Calculated properties

| Compound | Space group | System | Method | Phonon frequency at 50% of cumulative κ_lat (grain size 100 nm) [cm⁻¹] | Phonon frequency at 90% of cumulative κ_lat (grain size 100 nm) [cm⁻¹] |
|---|---|---|---|---|---|
| ZnSr2As2 | Ibam | at 600 K | r2SCAN+rVV10 | 51 | 130 |
| MgBaB2O5 | P21/c | at 300 K | r²SCAN | 54 | 239 |